DFT (r2SCAN) predicts that a neutral Zn vacancy (site 2 of 3) in CdZn5 in P-6m2 (24-atom cell) has a mean outward shift of the defect site's first shell of neighbours of -0.076 Å and a largest shift of a host atom of 0.261 Å.

DFT (PBE) predicts that ordered CoP<sub>0.5</sub>As<sub>0.5</sub> in Pmn2<sub>1</sub> has a density of states within about 0.2 eV of the Fermi level of 0.537 states/eV per atom.